DFT results

| Crystal | Space group | Case | Method | Remark | Result |
|---|---|---|---|---|---|
| beta-Ga$_{2}$O$_{3}$ | - | Hf$_{\mathrm{Ga}}$ center, octahedral Ga site, +1 charge state, free-carrier scattering neglected, defect concentration 1×10²⁰ cm⁻³ | r2SCAN + T-matrix and Boltzmann transport | this method missed its lab check on dopants that give free carriers; the defect's scattering is probably a little low | mean phonon-defect scattering rate (1.5 THz) 3.3 ns⁻¹; mean phonon-defect scattering rate (2 THz) 31 ns⁻¹; mean phonon-defect scattering rate (3 THz) 97 ns⁻¹; mean phonon-defect scattering rate (4 THz) 73 ns⁻¹; mean phonon-defect scattering rate (6 THz) 45 ns⁻¹ |
| 4H-SiC | - | Ba$_{\mathrm{Si}}$ center, polytype 4H, cubic (k) Si site, charge state -2, N$_{def}$ = 1E20 cm^-3, carrier scattering of phonons omitted | r2SCAN + T-matrix and Boltzmann transport | this method missed its lab check on dopants that give free carriers; the defect's scattering is probably a little low | mean phonon-defect scattering rate (2 THz) 5.5 ns⁻¹; mean phonon-defect scattering rate (3 THz) 800 ns⁻¹; mean phonon-defect scattering rate (4 THz) 160 ns⁻¹; mean phonon-defect scattering rate (6 THz) 66 ns⁻¹; mean phonon-defect scattering rate (8 THz) 130 ns⁻¹; mean phonon-defect scattering rate (12 THz) 130 ns⁻¹ |
| GaAs | - | C$_{\mathrm{Ga}}$ center, 1E20 defects/cc, defect charge +1, free-carrier scattering off | PBEsol (partly with r2SCAN force constants) + T-matrix and Boltzmann transport | the same calculation in r2SCAN missed its lab check on dopants that give free carriers; the defect's scattering is probably a little low | mean phonon-defect scattering rate (0.5 THz) 0.017 ns⁻¹; mean phonon-defect scattering rate (1 THz) 0.40 ns⁻¹; mean phonon-defect scattering rate (1.5 THz) 4.7 ns⁻¹; mean phonon-defect scattering rate (2 THz) 29 ns⁻¹; mean phonon-defect scattering rate (3 THz) 69 ns⁻¹; mean phonon-defect scattering rate (4 THz) 19 ns⁻¹ |
| ZnO | - | As$_{\mathrm{O}}$ center, charge state q = 0, spin S = 1/2, defect density 1×10²⁰ cm⁻³ | PBEsol (partly with r2SCAN force constants) + T-matrix and Boltzmann transport | the same calculation in r2SCAN missed its lab check; leaves out scattering by the defect's spin or reorientation; the longest shear waves are probably too slow; sensitive to a small gap between the defect's levels | mean phonon-defect scattering rate (0.5 THz) 0.35 ns⁻¹; mean phonon-defect scattering rate (1 THz) 6.6 ns⁻¹ |
| diamond (C) | - | B$_{\mathrm{C}}$ center, charge state q = 0, spin S = 1/2, defect density 1×10²⁰ cm⁻³ | r2SCAN + T-matrix and Boltzmann transport | this method missed its lab check; leaves out scattering by the defect's spin or reorientation; the change in the bonds probably reaches beyond the atoms calculated; rough, as its electronic state depends on the k-points; the force constants are rough; sensitive to a small gap between the defect's levels | mean phonon-defect scattering rate (4 THz) 0.18 ns⁻¹; mean phonon-defect scattering rate (6 THz) 0.81 ns⁻¹; mean phonon-defect scattering rate (8 THz) 2.3 ns⁻¹; mean phonon-defect scattering rate (12 THz) 11 ns⁻¹; mean phonon-defect scattering rate (16 THz) 58 ns⁻¹; mean phonon-defect scattering rate (24 THz) 45 ns⁻¹ |
| zinc-blende Ge$_{0.5}$Si$_{0.5}$ | - | N$_{\mathrm{Ge}}$ center, ordered supercell, defect charge -1, N displaced from the lattice site after relaxation, defect density 1e20 cm^-3, excluding scattering by free carriers | r2SCAN + T-matrix and Boltzmann transport | this method missed its lab check on dopants that give free carriers; the real, disordered material conducts heat much less well; its structure depends on the supercell's size | mean phonon-defect scattering rate (0.5 THz) 0.14 ns⁻¹; mean phonon-defect scattering rate (1 THz) 3.1 ns⁻¹; mean phonon-defect scattering rate (1.5 THz) 39 ns⁻¹; mean phonon-defect scattering rate (2 THz) 220 ns⁻¹; mean phonon-defect scattering rate (3 THz) 66 ns⁻¹; mean phonon-defect scattering rate (4 THz) 110 ns⁻¹ |
| ZnInGaO4 | R3m | Pt on Zn's site, ordered model, charge +2, 2 unpaired electrons, no free-carrier scattering, 1e20 defects/cm³ | PBEsol (partly with r2SCAN force constants) + T-matrix and Boltzmann transport | the same calculation in r2SCAN missed its lab check on dopants that give free carriers; the defect's scattering is probably a little low; leaves out scattering by the defect's spin or reorientation; the real, disordered material conducts heat much less well | mean phonon-defect scattering rate (0.5 THz) 0.28 ns⁻¹; mean phonon-defect scattering rate (1 THz) 19 ns⁻¹; mean phonon-defect scattering rate (1.5 THz) 180 ns⁻¹; mean phonon-defect scattering rate (2 THz) 38 ns⁻¹; mean phonon-defect scattering rate (3 THz) 64 ns⁻¹; mean phonon-defect scattering rate (4 THz) 70 ns⁻¹ |
| zinc-blende AlAs | F-43m | B on Al's site, neutral, 1e20 defects/cm³ | PBEsol (partly with r2SCAN force constants) + T-matrix and Boltzmann transport | the same calculation in r2SCAN missed its lab check | mean phonon-defect scattering rate (0.5 THz) 0.011 ns⁻¹; mean phonon-defect scattering rate (1 THz) 0.22 ns⁻¹; mean phonon-defect scattering rate (1.5 THz) 1.7 ns⁻¹; mean phonon-defect scattering rate (2 THz) 11 ns⁻¹; mean phonon-defect scattering rate (3 THz) 80 ns⁻¹; mean phonon-defect scattering rate (4 THz) 89 ns⁻¹ |
| GaN | - | H$_{\mathrm{i}}$ center, 1E20 defects/cc, defect charge -1, free-carrier scattering off | r2SCAN + T-matrix and Boltzmann transport | this method missed its lab check on dopants that give free carriers; the defect's scattering is probably a little low | mean phonon-defect scattering rate (1 THz) 0.062 ns⁻¹; mean phonon-defect scattering rate (1.5 THz) 0.31 ns⁻¹; mean phonon-defect scattering rate (2 THz) 1.0 ns⁻¹; mean phonon-defect scattering rate (3 THz) 7.3 ns⁻¹; mean phonon-defect scattering rate (4 THz) 56 ns⁻¹; mean phonon-defect scattering rate (6 THz) 29 ns⁻¹ |
| alpha-Al$_{2}$O$_{3}$ | - | Si$_{\mathrm{Al}}$ center, 1E20 defects/cc, defect charge +1, free-carrier scattering off | PBEsol (partly with r2SCAN force constants) + T-matrix and Boltzmann transport | the same calculation in r2SCAN missed its lab check on dopants that give free carriers; the defect's scattering is probably a little low | mean phonon-defect scattering rate (2 THz) 0.018 ns⁻¹; mean phonon-defect scattering rate (3 THz) 0.13 ns⁻¹; mean phonon-defect scattering rate (4 THz) 0.59 ns⁻¹; mean phonon-defect scattering rate (6 THz) 9.3 ns⁻¹; mean phonon-defect scattering rate (8 THz) 32 ns⁻¹; mean phonon-defect scattering rate (12 THz) 56 ns⁻¹ |
| cubic BAs | - | Zn$_{\mathrm{i}}$ center, 1E20 defects/cc, defect charge +2, free-carrier scattering off | r2SCAN + T-matrix and Boltzmann transport | this method missed its lab check on dopants that give free carriers | mean phonon-defect scattering rate (1.5 THz) 0.38 ns⁻¹; mean phonon-defect scattering rate (2 THz) 1.6 ns⁻¹; mean phonon-defect scattering rate (3 THz) 27 ns⁻¹; mean phonon-defect scattering rate (4 THz) 130 ns⁻¹; mean phonon-defect scattering rate (6 THz) 85 ns⁻¹; mean phonon-defect scattering rate (8 THz) 58 ns⁻¹ |
| Si | - | Ti$_{\mathrm{i}}$ center, defect charge +1, spin moment 3 μ$_{B}$, concentration 1·10²⁰ cm⁻³, neglecting scattering by free electrons and holes | r2SCAN + T-matrix and Boltzmann transport | this method missed its lab check on dopants that give free carriers; leaves out scattering by the defect's spin or reorientation | mean phonon-defect scattering rate (1 THz) 0.099 ns⁻¹; mean phonon-defect scattering rate (1.5 THz) 0.55 ns⁻¹; mean phonon-defect scattering rate (2 THz) 2.0 ns⁻¹; mean phonon-defect scattering rate (3 THz) 13 ns⁻¹; mean phonon-defect scattering rate (4 THz) 63 ns⁻¹; mean phonon-defect scattering rate (6 THz) 130 ns⁻¹ |
| AlN | - | Cr$_{\mathrm{Al}}$ center, defect charge +1, spin moment 2 μ$_{B}$, concentration 1·10²⁰ cm⁻³, neglecting scattering by free electrons and holes | r2SCAN + T-matrix and Boltzmann transport | this method missed its lab check on dopants that give free carriers; the defect's scattering is probably a little low; leaves out scattering by the defect's spin or reorientation | mean phonon-defect scattering rate (2 THz) 0.22 ns⁻¹; mean phonon-defect scattering rate (3 THz) 1.3 ns⁻¹; mean phonon-defect scattering rate (4 THz) 6.3 ns⁻¹; mean phonon-defect scattering rate (6 THz) 100 ns⁻¹; mean phonon-defect scattering rate (8 THz) 65 ns⁻¹; mean phonon-defect scattering rate (12 THz) 56 ns⁻¹ |
| ZnTe | - | Cd$_{\mathrm{Zn}}$ center, neutral charge state, defect density 1×10²⁰ cm⁻³ | HSE06 (partly with r2SCAN force constants) + T-matrix and Boltzmann transport | the same calculation in r2SCAN missed its lab check; a lower structure may have been missed; this charge state may not be the stable one | mean phonon-defect scattering rate (0.5 THz) 0.031 ns⁻¹; mean phonon-defect scattering rate (1 THz) 2.3 ns⁻¹; mean phonon-defect scattering rate (1.5 THz) 40 ns⁻¹; mean phonon-defect scattering rate (2 THz) 17 ns⁻¹ |
| AlSb | - | Ga$_{\mathrm{Al}}$ center, neutral charge state, defect density 1×10²⁰ cm⁻³ | r2SCAN + T-matrix and Boltzmann transport | this method missed its lab check | mean phonon-defect scattering rate (0.5 THz) 0.0091 ns⁻¹; mean phonon-defect scattering rate (1 THz) 0.22 ns⁻¹; mean phonon-defect scattering rate (1.5 THz) 4.3 ns⁻¹; mean phonon-defect scattering rate (2 THz) 17 ns⁻¹; mean phonon-defect scattering rate (3 THz) 8.9 ns⁻¹ |
| MgO | - | Se$_{\mathrm{O}}$ center, neutral charge state, defect density 1×10²⁰ cm⁻³ | r2SCAN + T-matrix and Boltzmann transport | this method missed its lab check | mean phonon-defect scattering rate (2 THz) 0.74 ns⁻¹; mean phonon-defect scattering rate (3 THz) 4.3 ns⁻¹; mean phonon-defect scattering rate (4 THz) 21 ns⁻¹; mean phonon-defect scattering rate (6 THz) 170 ns⁻¹; mean phonon-defect scattering rate (8 THz) 190 ns⁻¹; mean phonon-defect scattering rate (12 THz) 240 ns⁻¹ |
| zinc-blende InAs | F-43m | Sb on As's site, neutral, 1e20 defects/cm³ | PBEsol (partly with r2SCAN force constants) + T-matrix and Boltzmann transport | the same calculation in r2SCAN missed its lab check; the host's gap nearly or wholly closes in this functional | mean phonon-defect scattering rate (0.5 THz) 0.023 ns⁻¹; mean phonon-defect scattering rate (1 THz) 1.7 ns⁻¹; mean phonon-defect scattering rate (1.5 THz) 24 ns⁻¹; mean phonon-defect scattering rate (2 THz) 14 ns⁻¹ |
| c-In$_{2}$O$_{3}$ | - | Li$_{\mathrm{In}}$ center, indium site of C2 point symmetry, charge q = -2, scattering from mobile carriers omitted, [defect] = 1 × 10²⁶ m⁻³ | r2SCAN + T-matrix and Boltzmann transport | this method missed its lab check on dopants that give free carriers; the defect's scattering is probably a little low; the change in the bonds probably reaches beyond the atoms calculated; rough, as an atom is too loosely held to be harmonic | mean phonon-defect scattering rate (0.5 THz) 0.11 ns⁻¹; mean phonon-defect scattering rate (1 THz) 1.7 ns⁻¹; mean phonon-defect scattering rate (1.5 THz) 9.0 ns⁻¹; mean phonon-defect scattering rate (2 THz) 29 ns⁻¹; mean phonon-defect scattering rate (3 THz) 56 ns⁻¹; mean phonon-defect scattering rate (4 THz) 85 ns⁻¹ |
| c-BN | - | Ni$_{\mathrm{B}}$ center, neutral charge state, spin moment 3 μ$_{B}$, defect density 1×10²⁰ cm⁻³ | r2SCAN + T-matrix and Boltzmann transport | this method missed its lab check; leaves out scattering by the defect's spin or reorientation | mean phonon-defect scattering rate (3 THz) 0.56 ns⁻¹; mean phonon-defect scattering rate (4 THz) 2.5 ns⁻¹; mean phonon-defect scattering rate (6 THz) 65 ns⁻¹; mean phonon-defect scattering rate (8 THz) 450 ns⁻¹; mean phonon-defect scattering rate (12 THz) 70 ns⁻¹; mean phonon-defect scattering rate (16 THz) 95 ns⁻¹ |
| monoclinic HfO$_{2}$ | P2$_{1}$/c | As$_{\mathrm{Hf}}$ center, 1E20 defects/cc, defect charge -1, free-carrier scattering off | r2SCAN + T-matrix and Boltzmann transport | this method missed its lab check on dopants that give free carriers; the defect's scattering is probably a little low; the host's anharmonic force constants fit less well than usual | mean phonon-defect scattering rate (1.5 THz) 1.6 ns⁻¹; mean phonon-defect scattering rate (2 THz) 5.5 ns⁻¹; mean phonon-defect scattering rate (3 THz) 27 ns⁻¹; mean phonon-defect scattering rate (4 THz) 57 ns⁻¹; mean phonon-defect scattering rate (6 THz) 59 ns⁻¹; mean phonon-defect scattering rate (8 THz) 96 ns⁻¹ |
| zinc-blende InP | F-43m | Mg on In's site, charge -1, no free-carrier scattering, 1e20 defects/cm³ | PBEsol (partly with r2SCAN force constants) + T-matrix and Boltzmann transport | the same calculation in r2SCAN missed its lab check on dopants that give free carriers; the defect's scattering is probably a little low; the change in the bonds probably reaches beyond the atoms calculated | mean phonon-defect scattering rate (0.5 THz) 0.055 ns⁻¹; mean phonon-defect scattering rate (1 THz) 1.0 ns⁻¹; mean phonon-defect scattering rate (1.5 THz) 9.1 ns⁻¹; mean phonon-defect scattering rate (2 THz) 37 ns⁻¹; mean phonon-defect scattering rate (3 THz) 120 ns⁻¹ |